Calculated properties

crystal	space group	case	theory	remark	result
Zr₅Rh₂In₄	Pbam, #55	crystal structure from r2SCAN, cell edges c, a, b in order of increasing length	LAK + Boltzmann transport with a constant mean free path	the same calculation in r2SCAN missed its lab check; so anisotropic that a polycrystal's value can lie far from the mean	apparent carrier density from the size of the mean Hall coefficient at 295 K 0.357 ×10²² cm⁻³; Hall mobility at 295 K per nm of mean free path 4.89 cm²/(V s)
BaPdSb2	Cmcm	r2SCAN structure, axes a < c < b	HSE06 + Boltzmann transport with a constant mean free path	the same calculation in r2SCAN missed its lab check; without dispersion, so weakly bound layers or chains may lie too far apart; so anisotropic that a polycrystal's value can lie far from the mean	apparent carrier density from the size of the mean Hall coefficient at 295 K 0.784 ×10²² cm⁻³; Hall mobility at 295 K per nm of mean free path 2.67 cm²/(V s)
alpha-ThSi2-type LaGe2	I41/amd	r2SCAN structure	r2SCAN+SOC + Boltzmann transport with a constant mean free path	the same calculation in r2SCAN missed its lab check	apparent carrier density from the size of the mean Hall coefficient at 295 K 0.989 ×10²² cm⁻³; Hall mobility at 295 K per nm of mean free path 3.26 cm²/(V s)
B27 titanium monosilicide	-	r²SCAN geometry, b < c < a setting	r2SCAN + Boltzmann transport with a constant mean free path	this method missed its lab check; the bands' parts of the mean Hall coefficient nearly cancel, so unequal scattering could change even its sign	apparent carrier density from the size of the mean Hall coefficient at 295 K 0.673 ×10²² cm⁻³; Hall mobility at 295 K per nm of mean free path 2.98 cm²/(V s)
Ir₂ZnB₂	I4/mmm, #139	DFT-r2SCAN optimised crystal structure	LAK + Boltzmann transport with a constant mean free path	the same calculation in r2SCAN missed its lab check; so anisotropic that a polycrystal's value can lie far from the mean	apparent carrier density from the size of the mean Hall coefficient at 295 K 0.489 ×10²² cm⁻³; Hall mobility at 295 K per nm of mean free path 3.25 cm²/(V s)
Lu₅Ge₃	P6₃/mcm, #193	DFT-r2SCAN optimised crystal structure	r2SCAN + Boltzmann transport with a constant mean free path	this method missed its lab check	apparent carrier density from the size of the mean Hall coefficient at 295 K 0.517 ×10²² cm⁻³; Hall mobility at 295 K per nm of mean free path 3.21 cm²/(V s)
ZrTi₂Ga₄	I4/mmm, #139	DFT-r2SCAN optimised crystal structure	HSE06 + Boltzmann transport with a constant mean free path	the same calculation in r2SCAN missed its lab check; so anisotropic that a polycrystal's value can lie far from the mean	apparent carrier density from the size of the mean Hall coefficient at 295 K 2.06 ×10²² cm⁻³; Hall mobility at 295 K per nm of mean free path 2.19 cm²/(V s)
β-palladium hydride	-	DFT-r2SCAN optimised crystal structure	LAK + Boltzmann transport with a constant mean free path	the same calculation in r2SCAN missed its lab check; the lattice has imaginary phonons at 295 K in one or more functionals	apparent carrier density from the size of the mean Hall coefficient at 295 K 26.2 ×10²² cm⁻³; Hall mobility at 295 K per nm of mean free path 0.264 cm²/(V s)
MnP-type PdGe	Pnma	r2SCAN structure, axes b < a < c	HSE06 + Boltzmann transport with a constant mean free path	the same calculation in r2SCAN missed its lab check	apparent carrier density from the size of the mean Hall coefficient at 295 K 4.92 ×10²² cm⁻³; Hall mobility at 295 K per nm of mean free path 0.846 cm²/(V s)
LuCu2Si2	I4/mmm	r2SCAN structure	HSE06 + Boltzmann transport with a constant mean free path	the same calculation in r2SCAN missed its lab check	apparent carrier density from the size of the mean Hall coefficient at 295 K 3.34 ×10²² cm⁻³; Hall mobility at 295 K per nm of mean free path 1.02 cm²/(V s)
MoZn₇	Fm3̄m, #225	DFT-r2SCAN optimised crystal structure	r2SCAN+SOC + Boltzmann transport with a constant mean free path	the same calculation in r2SCAN missed its lab check	apparent carrier density from the size of the mean Hall coefficient at 295 K 2.39 ×10²² cm⁻³; Hall mobility at 295 K per nm of mean free path 1.59 cm²/(V s)
lacunar spinel GaNb₄S₈	-	DFT-r2SCAN optimised crystal structure	r2SCAN + Boltzmann transport with a constant mean free path	this method missed its lab check	apparent carrier density from the size of the mean Hall coefficient at 295 K 0.669 ×10²² cm⁻³; Hall mobility at 295 K per nm of mean free path 2.13 cm²/(V s)
Zr₂Ga	I4/mcm, #140	DFT-r2SCAN optimised crystal structure	r2SCAN + Boltzmann transport with a constant mean free path	this method missed its lab check	apparent carrier density from the size of the mean Hall coefficient at 295 K 3.67 ×10²² cm⁻³; Hall mobility at 295 K per nm of mean free path 1.39 cm²/(V s)
YAuAl	Pnma, #62	r2SCAN-relaxed structure, b < a < c	HSE06 + Boltzmann transport with a constant mean free path	the same calculation in r2SCAN missed its lab check; so anisotropic that a polycrystal's value can lie far from the mean	apparent carrier density from the size of the mean Hall coefficient at 295 K 3.76 ×10²² cm⁻³; Hall mobility at 295 K per nm of mean free path 0.919 cm²/(V s)
BaPtSn₃	I4mm, #107	DFT-r2SCAN optimised crystal structure	PBEsol + Boltzmann transport with a constant mean free path	the same calculation in r2SCAN missed its lab check	apparent carrier density from the size of the mean Hall coefficient at 295 K 2.15 ×10²² cm⁻³; Hall mobility at 295 K per nm of mean free path 1.38 cm²/(V s)
LiSrGe₂	Pnma, #62	r2SCAN-relaxed structure, b < a < c	PBEsol + Boltzmann transport with a constant mean free path	the same calculation in r2SCAN missed its lab check; so anisotropic that a polycrystal's value can lie far from the mean	apparent carrier density from the size of the mean Hall coefficient at 295 K 1.05 ×10²² cm⁻³; Hall mobility at 295 K per nm of mean free path 1.93 cm²/(V s)
YRh₂B₂C	I4/mmm, #139	DFT-r2SCAN optimised crystal structure	r2SCAN + Boltzmann transport with a constant mean free path	this method missed its lab check	apparent carrier density from the size of the mean Hall coefficient at 295 K 2.38 ×10²² cm⁻³; Hall mobility at 295 K per nm of mean free path 1.96 cm²/(V s)
Li₈Pb₃	R3̄m, #166	DFT-r2SCAN optimised crystal structure	HSE06 + Boltzmann transport with a constant mean free path	the same calculation in r2SCAN missed its lab check; so anisotropic that a polycrystal's value can lie far from the mean	apparent carrier density from the size of the mean Hall coefficient at 295 K 7.37 ×10²² cm⁻³; Hall mobility at 295 K per nm of mean free path 0.339 cm²/(V s)
β-molybdenum monoboride	Cmcm, #63	crystal structure from r2SCAN, cell edges c, a, b in order of increasing length	HSE06 + Boltzmann transport with a constant mean free path	the same calculation in r2SCAN missed its lab check	apparent carrier density from the size of the mean Hall coefficient at 295 K 8.59 ×10²² cm⁻³; Hall mobility at 295 K per nm of mean free path 0.973 cm²/(V s)
La₂Pd₂In	P4/mbm, #127	DFT-r2SCAN optimised crystal structure	HSE06 + Boltzmann transport with a constant mean free path	the same calculation in r2SCAN missed its lab check; the mean Hall coefficient's sign depends on the scattering that is assumed	apparent carrier density from the size of the mean Hall coefficient at 295 K 2.93 ×10²² cm⁻³; Hall mobility at 295 K per nm of mean free path 1.09 cm²/(V s)
Pd₁₃Tl₉	P3̄m1, #164	DFT-r2SCAN optimised crystal structure	r2SCAN + Boltzmann transport with a constant mean free path	this method missed its lab check; the bands' parts of the mean Hall coefficient nearly cancel, so unequal scattering could change even its sign	apparent carrier density from the size of the mean Hall coefficient at 295 K 3.36 ×10²² cm⁻³; Hall mobility at 295 K per nm of mean free path 0.750 cm²/(V s)
C16 Zr2Ni	I4/mcm	r2SCAN structure	LAK + Boltzmann transport with a constant mean free path	the same calculation in r2SCAN missed its lab check; the mean Hall coefficient's sign depends on the scattering that is assumed	apparent carrier density from the size of the mean Hall coefficient at 295 K 3.47 ×10²² cm⁻³; Hall mobility at 295 K per nm of mean free path 1.13 cm²/(V s)
MAX-phase Ti₂AlN	-	DFT-r2SCAN optimised crystal structure	PBEsol + Boltzmann transport with a constant mean free path	the same calculation in r2SCAN missed its lab check	apparent carrier density from the size of the mean Hall coefficient at 295 K 4.22 ×10²² cm⁻³; Hall mobility at 295 K per nm of mean free path 1.03 cm²/(V s)
L21 CuAuZn₂	-	DFT-r2SCAN optimised crystal structure	r2SCAN + Boltzmann transport with a constant mean free path	this method missed its lab check; the lattice has imaginary phonons at 295 K in one or more functionals	apparent carrier density from the size of the mean Hall coefficient at 295 K 12.5 ×10²² cm⁻³; Hall mobility at 295 K per nm of mean free path 0.619 cm²/(V s)
Nb2AlC MAX phase	P63/mmc	r2SCAN structure	LAK + Boltzmann transport with a constant mean free path	the same calculation in r2SCAN missed its lab check; so anisotropic that a polycrystal's value can lie far from the mean	apparent carrier density from the size of the mean Hall coefficient at 295 K 2.15 ×10²² cm⁻³; Hall mobility at 295 K per nm of mean free path 2.16 cm²/(V s)
Sr₃Ag₂	R3̄, #148	DFT-r2SCAN optimised crystal structure	PBEsol + Boltzmann transport with a constant mean free path	the same calculation in r2SCAN missed its lab check	apparent carrier density from the size of the mean Hall coefficient at 295 K 44.8 ×10²² cm⁻³; Hall mobility at 295 K per nm of mean free path 0.0439 cm²/(V s)
NaCl-type zirconium monoarsenide	-	DFT-r2SCAN optimised crystal structure	r2SCAN+SOC + Boltzmann transport with a constant mean free path	the same calculation in r2SCAN missed its lab check; the lattice has imaginary phonons at 295 K in one or more functionals	apparent carrier density from the size of the mean Hall coefficient at 295 K 3.19 ×10²² cm⁻³; Hall mobility at 295 K per nm of mean free path 1.90 cm²/(V s)
Sc₃NiC₄	Immm, #71	crystal structure from r²SCAN, cell edges a, b, c in order of increasing length	LAK + Boltzmann transport with a constant mean free path	the same calculation in r2SCAN missed its lab check; the mean Hall coefficient's sign depends on the scattering that is assumed; so anisotropic that a polycrystal's value can lie far from the mean	apparent carrier density from the size of the mean Hall coefficient at 295 K 2.89 ×10²² cm⁻³; Hall mobility at 295 K per nm of mean free path 0.695 cm²/(V s)
Ni2SbTe2	P63/mmc	r2SCAN structure	HSE06 + Boltzmann transport with a constant mean free path	the same calculation in r2SCAN missed its lab check; without dispersion, so weakly bound layers or chains may lie too far apart; so anisotropic that a polycrystal's value can lie far from the mean	apparent carrier density from the size of the mean Hall coefficient at 295 K 1.00 ×10²² cm⁻³; Hall mobility at 295 K per nm of mean free path 2.77 cm²/(V s)
HfRhSn	P6̄2c, #190	DFT-r2SCAN optimised crystal structure	PBEsol + Boltzmann transport with a constant mean free path	the same calculation in r2SCAN missed its lab check; so anisotropic that a polycrystal's value can lie far from the mean	apparent carrier density from the size of the mean Hall coefficient at 295 K 0.487 ×10²² cm⁻³
Zr₅Sn₃Se	P6₃/mcm, #193	DFT-r2SCAN optimised crystal structure	r2SCAN+SOC + Boltzmann transport with a constant mean free path	the same calculation in r2SCAN missed its lab check; the mean Hall coefficient's sign depends on the scattering that is assumed; so anisotropic that a polycrystal's value can lie far from the mean	apparent carrier density from the size of the mean Hall coefficient at 295 K 2.92 ×10²² cm⁻³; Hall mobility at 295 K per nm of mean free path 0.581 cm²/(V s)
ScFeB₄	Pbam, #55	crystal structure from r2SCAN, cell edges c, a, b in order of increasing length	PBEsol + Boltzmann transport with a constant mean free path	the same calculation in r2SCAN missed its lab check	apparent carrier density from the size of the mean Hall coefficient at 295 K 1.87 ×10²² cm⁻³; Hall mobility at 295 K per nm of mean free path 1.57 cm²/(V s)